crystal	space group	system	theory	remark	result
gas-phase dissociation IrCp(C4H6) → Ir(C4H6) + Cp	-	ligand: butadiene	B2GP-PLYP-D3(BJ)//ωB97X-D3(BJ)	not checked against measurements	bond dissociation energy at 0 K 5.73 eV
β-Si3N4(0001) with 6.0 NH2 and 6.0 NH per nm²	-	reaction N-H* + InMe3 → N-InMe2* + CH4 (first ligand exchange), 1.50 nm² cell	transition-state theory on r2SCAN+rVV10	this method missed its lab check on barriers	log10 r (r in s⁻¹ per free site), from the gas phase at 1 Torr and 200 °C -2.8; log10 r (r in s⁻¹ per free site), from the gas phase at 1 Torr and 300 °C -2.4; log10 r (r in s⁻¹ per free site), from the gas phase at 1 Torr and 400 °C -2.1; log10 k_ads→TS (k in s⁻¹) at 100 °C -3.4; log10 k_ads→TS (k in s⁻¹) at 200 °C 0.0; log10 k_ads→TS (k in s⁻¹) at 300 °C 2.3
Si0.5Ge0.5(100)-(2×1):H with one H per dimer atom	-	surface Si atom (bonded to H, Si and Ge, and to Si of the adsorbate; 0.1 Å above the adsorbate-free surface's top heavy atom) beside reacted SiH2 (inserted into a surface Ge-Si bond), at a coverage of 0.82/nm²	r2SCAN+rVV10	one random arrangement of the alloy; other products may be lower	interatomic distance between bonded Si and H atoms 1.50 Å; Si–Si bond length 2.35 Å; interatomic distance between bonded Si and Ge atoms 2.39 Å; Si–Si bond distance to the adsorbed species 2.34 Å
Sc7P3	P63mc	-	r2SCAN+rVV10//rev-vdW-DF2	not checked against measurements; counts from a magnetic state of an element, which rev-vdW-DF2 finds nonmagnetic	heat of formation at 298 K from solid scandium and black phosphorus, with harmonic phonons -1.088 eV atom⁻¹
α-Al2O3	R-3c	C on Al's site next to a vacancy of Al, charge +2, spin 2, about C1 symmetry	hybrid DFT (HSE06)	the ground state is unsure	total spin population on the Al atoms -0.07 electrons; total spin population on the C atoms 0.00 electrons; total spin population on the O atoms 4.07 electrons
diamond cubic Si	Fd-3m	interstitial Zn, in its lowest form at each charge	DFT (r2SCAN)	-	relaxation volume (charge state +2, electron reservoir at the VBM) 10.6 Å^3; relaxation volume (charge state +2, electron reservoir at the CBM) 4.9 Å^3; strain derivative of the defect formation energy, dE_f/dε, for biaxial tension in the (001) plane, q = +2, E_F at the VBM -81 meV/%; dE_f/dε (uniaxial stress ∥ [110], tensile ε > 0, q = +2, E_F = E_VBM) -38 meV/%
amorphous InGaZnO4 (cooled at 3 K/ps)	-	Zn atom (neighbours O at 1.92, 1.99 and 2.14 Å; H at 1.66 Å; nearest metal Ga at 2.94 Å; 1.66 Å from the defect) at an O vacancy holding two H (charge 0; as two H on metals; the missing O was bonded to 3 In and 1 Zn; nearest metals Zn at 1.9 Å, In at 2.2 Å, In at 2.2 Å, In at 2.3 Å and Ga at 3.1 Å)	LAK ΔSCF on r2SCAN geometries	not checked against measurements; a learned potential made the glass	Zn 2p BE shift vs. mean Zn BE of the defect-free film 0.18 eV
bulk CuI	F-43m	etch reaction CuI(s) + CO(g) → CuI(CO)(g)	RPBE//r2SCAN+rVV10	only r2SCAN+rVV10 has a lab check's verdict	overall reaction energy per removed atom -0.30 eV
hydroxylated (-111) surface of monoclinic HfO2 with 2.3 terminal and 2.3 bridging OH groups per nm²	-	O atom (in C2H7HfO3; bonded to H and Hf) of the adsorbed product of the step O-Hf(OMe)3* + H2O → O-Hf(OH)(OMe)2* + MeOH (earlier: Hf(OMe)4 monomer binds at O-H and loses OMe as MeOH), at a coverage of 0.76/nm²	r2SCAN ΔSCF on r2SCAN+rVV10 geometries	its lab check passed, but had no case like this; the product may have lower forms	O 1s binding energy (referenced to the vacuum level of the adsorbate-free surface, calibrated to one measured line) 537.03 eV; XPS chemical shift of O 1s from the substrate component 1.83 eV; initial-state contribution to the substrate-referenced oxygen 1s binding-energy shift 0.35 eV; O 1s final-state shift vs. the substrate line 1.48 eV
interstitial N2 molecule in a-InGaZnO of composition In:Ga:Zn = 2:2:1	-	E_F = E_CBM, with respect to N2(g), site bordering a void, geometry at charge 0: N2 molecule, both N atoms without metal bonds	hybrid DFT (HSE06)	a learned potential made the glass; not checked against measurements; without dispersion; one site in one model	E_f (q = 0) 0.44 eV
initially bare ZrO2(-111) (monoclinic phase), 6.8 O/nm² exchanged, 2 Br in for every O out	-	1.33 nm² supercell	r2SCAN+rVV10	a rebuilt layer, which a real surface needn't reach	mean Bader charge before the modification, lifted surface Zr bonded to 4 Br of the added atoms 2.65 e; average Bader atomic charge after the modification, for lifted surface Zr bonded to 4 of the added Br 2.31 e; d_avg of uncleaved zirconium–oxygen back bonds before the surface is modified (surface Zr subsequently raised and coordinated by 4 added Br) 2.113 Å; average post-modification Zr–O bond distance over the unbroken backbonds of lifted surface Zr coordinated to 4 added Br 2.012 Å
HF on bare θ-phase TaN(0001) terminating in Ta	-	coverage 1.12 per nm², reacted: split into F (on Ta) and H (on Ta), 1 F-H bond opened	RPBE	the surface is metastable, as it has a lower form	shortest adsorbate–surface F–Ta distance 2.23 Å
α-cristobalite SiO2(101) with 4.9 single silanols per nm²	-	reaction O-Si(nPr)(OMe)2* + H → O-Si(nPr)(OMe)* + MeOH (ligand's removal by a hydrogen atom; following O-H* + Si(nPr)(OMe)3 → O-Si(nPr)(OMe)2* + MeOH; the grafted Si is bonded to one O of the surface), 1.63 nm² cell	ωB97M-V//r2SCAN+rVV10 with a CCSD(T) cluster correction	not checked against measurements	precursor-state adsorption energy before reaction (negative = bound) 0.01 eV; energy change on going from the separated reactants to the separated products 1.02 eV; energy of reaction from isolated reactants to adsorbed products, before any product desorbs 0.66 eV; energy of desorption of the gaseous product 0.35 eV
Au5 cluster on Mo(110)	-	lowest-energy structure found, unreacted with the surface	RPBE	the same calculation in r2SCAN+rVV10 missed its lab check; a larger cell may hold a lower, longer shape	E_detach (one atom to an isolated adatom) 0.05 eV
AlN, layered hexagonal, buckling suppressed by constraint, In dopant on 16.7% of cation sites	-	in-plane lattice fixed to that of wurtzite (0001) at -2% biaxial strain, one Al40In8N48 special quasirandom structure	DFT (LDA)	not checked against measurements	cell length a 3.090 Å; c-axis length 4.836 Å
Mo((CH3)3CN)(N(CH3)2) adsorbed on Mo/N-terminated β-Mo2N(001)	-	-	rev-vdW-DF2	this method missed its lab check; the program warned about an electronic state	reaction energy to form it from solid molybdenum and gaseous CH4, NH3 and H2 2.72 eV